Calculated properties

The etch step (*O)3Si(OH) + HF(g) + H2O(g) → (*O)3SiF + H2O(g) + H2O(g) (HF replacing OH, with H2O as the proton's relay) on hydroxylated α-cristobalite SiO2(101) surface with a single-silanol density of 4.9 OH/nm² (A = 1.63 nm² per surface cell) was studied in ωB97M-V//r2SCAN+rVV10 with a CCSD(T) cluster correction (remark: not checked against measurements), where its initial-state coadsorption energy E_coads for both molecules (negative values indicate binding) equals -1.20 eV, its net reaction energy including product desorption, relative to the separated reactants equals -0.23 eV, its final-state energy before desorption, relative to the separated reactants equals -1.38 eV and its total desorption energy of both volatile products equals 1.15 eV.